Simulation summary

Compound	System	Functional	Remark	Minimum segregation energy over all sites, relative to an interstitial site in bulk W (negative if bound) [eV]
B at the Σ7 (321)[-111] symmetric tilt grain boundary in bcc W	one solute atom per 0.94 nm²	DFT-PBEsol	the same calculation in r2SCAN missed its lab check	-3.49